r2SCAN+SOC predicts that monoclinic SnTe2S6 in #12 (remark: The undoped crystal's own electrons and holes change the coefficient by 10 μV/K or more up to 10¹⁸ per cm³ at 600 K and up to 10¹⁹ at 900 K, and the second set's often at heavier doping and lower temperature too. Those values hang on the gap, and on giving electrons and holes the same relaxation time. r2SCAN usually makes a gap too narrow. HSE06 gives these bands a gap of 1.13 eV) has a undoped carriers of each sign (600 K) of 4.3e+16 per cm³ and a undoped carriers of each sign (900 K) of 1.3e+18 per cm³.

HSE06+SOC predicts that monoclinic CoGeS in #14 has a undoped carriers of each sign (300 K) of 3e+16 per cm³, a undoped carriers of each sign (600 K) of 4.3e+18 per cm³ and a undoped carriers of each sign (900 K) of 3e+19 per cm³.